Computed values

DFT (LDA) gives FePdMn2N (P4/mmm) (remark: doubtful) a ΔHf of -0.27 eV atom⁻¹.
DFT (PBEsol) gives NaInS2 (I-42d) a ΔHf of -0.88 eV atom⁻¹.